compound, space group, functional, remark, formation energy [eV atom⁻¹]
MgScIrPb, "F-43m, #216", PBEsol, -, -0.31
LiScC, F-43m, LDA, -, -0.32
Sr2AuSb, "P4/mmm, #123", AM05, -, -0.88
ScIn2AuO6, "P-1, #2", r2SCAN+D3(BJ), doubtful: it includes the strain energy of another functional's geometry, -1.92